Calculations on an In atom (bonded to 6 O; 3.97 Å from the defect) at an O vacancy (charge +2; the missing O was bonded to 2 Ga and 2 Zn; nearest metals Ga at 2.1 Å, Zn at 2.2 Å, Zn at 2.5 Å, Ga at 2.6 Å and Ga at 3.4 Å) in amorphous In-Ga-Zn oxide (In:Ga:Zn = 1:2:1) with LAK on r²SCAN geometries (remark: such values missed their lab check, which had only other elements; a learned potential made the glass) yield a ¹¹⁵In C_Q of 268 MHz.

Calculations on a surface O atom (bonded to 2 Zr, and to Zr of the adsorbate; 0.3 Å below the adsorbate-free surface's top heavy atom; one of 2 alike) beside the adsorbed product of the step O-H* + (O)2Zr(C5H5)(NMe2)* → (O)3Zr(C5H5)* + HNMe2 (earlier: ZrCp(NMe2)3 binds at O-H and loses NMe2 as HNMe2, then the grafted group loses NMe2 as HNMe2 to another O-H) on hydroxylated monoclinic ZrO2(-111) surface (4.5 bridging OH/nm²) (surface coverage 0.75 nm⁻²) with r²SCAN ΔSCF on r²SCAN+rVV10 geometries (remark: its lab check passed, but had no case like this; the product may have lower forms) yield a binding energy Eb of the oxygen 1s level with respect to the vacuum level of the surface without adsorbates (calibrated to one measured line) of 534.83 eV, an O 1s chemical shift referenced to the substrate's own O 1s line of 0.17 eV, an initial-state O 1s chemical shift referenced to the substrate signal of 0.17 eV and a final-state contribution to the O 1s core-level shift relative to the substrate peak of 0.00 eV.

Calculations on the Ti-vacancy pair (TiHf–VO) in o-HfO2 (Pca21, #29) (charge -1, spin 1/2, on the O site with 4 Hf at a mean 2.18 Å, about C1 symmetry, nucleus: Ti with 6 O at 1.99 to 2.56 Å, part of the defect and with the most spin) with r²SCAN on HSE06 geometries (remark: not checked against measurements; the electron may be partly the host's own) yield a CQ(⁴⁷Ti) of 32.3 MHz.

Calculations on an ordered monolayer of the phosphonic acid C4H11O3P (R-PO(OH)2 → RPO3H* + ½ H2, R = butyl) on bare β-Mo2N(001) (3.69 molecules per nm², 2 per cell) with r²SCAN+rVV10 on rev-vdW-DF2 geometries (remark: this kind of calculation missed its lab check; r2SCAN+rVV10's magnetism here may be an artefact; such changes were mostly too negative; protons moved, so the layer isn't quite the equation's product) yield a Φ_coated − Φ_uncoated of -0.93 eV.

With HSE06 on r²SCAN geometries, we obtain for an O atom (bonded to 2 Ga and 1 Zn at 1.81 to 1.96 Å) in a-InGaZnO (In:Ga:Zn = 2:3:1) (pristine, quenched model 7) (remark: such values missed their lab check; a learned potential made the glass) an oxygen-17 quadrupolar coupling C_Q of 4.38 MHz.

With HSE06, we obtain for Mg on Al's site next to Si on Al's site in θ-Al2O3 (C2/m) (charge -1, spin 1/2, on the Al site with 4 O at a mean 1.77 Å and the Al site with 6 O at a mean 1.93 Å, about C1 symmetry, nucleus: Al with 6 O at 1.82 to 2.05 Å, 3.31 Å from the atom with the most spin) (remark: this charge is never the stable one; the isotropic part lacks core polarization) an isotropic component of the aluminum-27 hyperfine interaction of 74.0 MHz and an axial part b of the aluminum-27 hyperfine interaction (A∥ = A_iso + 2b) of 3.62 MHz.

Calculations on gaseous SiMeBr3 (name: tribromo(methyl)silane) with binary-encounter-Bethe (BEB) theory on G0W0 levels//ωB97X-D3(BJ) (remark: this method missed its lab check) yield a peak electron-impact total ionization cross section (TICS) of 18.7 Å².

Calculations on the reaction TiCl4 → TiCl3* + Cl* (dissociative adsorption) on adsorbate-free InP(110) (surface cell area 1.47 nm²) with HSE06-D3(BJ)//r²SCAN+rVV10 (remark: r2SCAN+rVV10 missed its lab check on barriers) yield a ΔE‡ (from the adsorbed state) of 0.15 eV, a ΔE‡ measured from the infinitely separated reactants of -1.36 eV, a backward reaction barrier of 0.24 eV and an energetic span δE, max(Ej − Ei) with state j after state i of 0.15 eV.

Calculations on an In atom (with a share of the trapped electrons; neighbours O at 2.20, 2.22, 2.23 and 2.48 Å; nearest metal Ga at 2.67 Å; 2.86 Å from the defect) at interstitial H (charge -1; as a hydroxyl; nearest metals In at 2.5 Å, In at 2.5 Å, Zn at 2.9 Å, In at 2.9 Å and Zn at 3.0 Å) in amorphous In-Ga-Zn oxide (In:Ga:Zn = 2:1:3) with r²SCAN ΔSCF (remark: not checked against measurements; a learned potential made the glass; metals trap two of the electrons, and in HSE06 such forms are almost never as stable as charge +1; includes a lasting rearrangement of the glass; without the cell's charged background, about 0.2 eV higher per unit of positive charge) yield an indium 3d core-level binding energy minus its mean value in the film without defects of -0.04 eV.

With r²SCAN+rVV10, we obtain for a MgO/ZnO superlattice (rock salt, (111) orientation) (alternating 2 and 1 cation layers, zero stress, space group P-3m1, pseudocubic axes with a ≤ b ≤ c) (remark: this method missed its lab check) an ω_soft (E ∥ a) of 159 cm^-1, a soft-mode wavenumber along b of 159 cm^-1, a soft-mode frequency ωs in the c direction of 159 cm^-1, a fractional soft-mode contribution to ε_ion along a of 0.14, a b-axis soft-mode contribution normalized to the b-axis ionic dielectric constant of 0.14 and a soft-mode fraction of the ionic dielectric constant along c of 0.14.

With one-shot HSE06 on r²SCAN+rVV10 orbitals and geometries, we obtain for a freestanding (011)-oriented Hf0.5Zr0.5O2 thin film 8 cation layers thick, cut from the ferroelectric orthorhombic Pca2_1 phase (c as the polar axis, Hf and Zr alternating plane by plane, 37 Å² slab cell with 1 × (F replacing O on its negative face plus F⁻ added on its positive face)) (remark: not checked against measurements; the bare film is only metastable) a total-energy change from the pristine slab per charge pair introduced at the surfaces, with HF as reactant and H2O as product (negative = exothermic) of -3.645 eV and an ionisation energy change ΔIE from the bare film (bulk band-edge reference, two-face average) of 1.36 eV.

Calculations on an SnS-type monolayer of Ge2STe (Ge and S above, Ge and Te below) (in a form that is relaxed from a start with the two planes slid opposite ways, and the metals close together between the chalcogens, on the polar form's lattice) with GGA-PBEsol (remark: not checked against measurements; the gap closes away from the polar form, so it's sensitive to the k-mesh) yield an energy referenced to the polar state of -47.53 meV per 4-atom cell.

Calculations on the etch step (*N)2(*NH)SiCl + HF(g) + H2O(g) → (*N)2(*NH)SiF + HCl(g) + H2O(g) (HF replacing Cl, with H2O as the proton's relay) on β-Si3N4(0001) with a mixed termination of 6.0 NH and 6.0 Cl per nm² (1.50 nm² supercell) with r²SCAN+rVV10 (remark: not checked against measurements) yield a co-adsorption energy of the two reactant molecules (negative if bound) of -0.81 eV, a reaction energy ΔEr (free reactants → free products) of -0.63 eV, a relative energy of the adsorbed product state (separated reactants = 0) of -1.34 eV and a ΔE for desorbing both volatile reaction products of 0.71 eV.

With LC-ωPBE-D3(BJ)/SMD//B3LYP-D4, we obtain for oxidation of the Si-C bond of Si(OSiH3)2(OH)-CH3 (model cluster, low-k organosilicate) by aqueous PAA (stepwise oxidative pathway, 1 M etchant, 3 added explicit waters) (remark: this method missed its lab check; the change with temperature is unreliable) a common logarithm of the transition-state theory (TST) rate per bond per second in 1 molar etchant at 80 °C of -15.8.

Calculations on the Cl-O pair (ClSe–OSe) in 2H-WSe2 (2H polytype, at the measured lattice, charge +1, C3v symmetry, local vibrational mode: the 2nd highest of 4, 2-fold degenerate) with r²SCAN yield a kinetic energy distribution (KED) fraction for the O atom in the defect of 0.95.

With HSE06-D3(BJ)//r²SCAN+rVV10, we obtain for the reaction Si-H* + InMe2(dmp) → Si-InMe(dmp)* + CH4 (ligand exchange on a hydrogen-ended surface; dmp = 3-dimethylaminopropyl) on Si(100)-(2×1):H (one H per dimer atom) (1.18 nm² surface cell) (remark: not checked against measurements; includes a rearrangement after desorption) a desorption energy of the gas-phase product of -0.11 eV.